DFT results

| formula | symmetry | case | theory | result |
|---|---|---|---|---|
| corundum (Al2O3) | - | N-on-O substitution (NO), uncharged, spin magnetic moment 1 μ_B | DFT-HSE06 | distance from N to Al (the 2 nearest Al) 1.89 Å; stretching force constant between N and Al (the 2 nearest Al) 9.6 eV/Å²; distance from N to Al (the 3rd to 4th nearest Al) 2.02 Å; stretching force constant between N and Al (the 3rd to 4th nearest Al) 1.9 eV/Å² |
| Al1 As1 | - | N-on-As substitution (NAs), neutral charge state | DFT-r2SCAN | distance from N to Al (the 4 nearest Al) 2.02 Å; stretching force constant between N and Al (the 4 nearest Al) 3.3 eV/Å² |
| zinc blende AlP | F-43m | N-on-P substitution (NP), neutral charge state | DFT-PBEsol | distance from N to Al (the 4 nearest Al) 2.01 Å; stretching force constant between N and Al (the 4 nearest Al) 3.7 eV/Å² |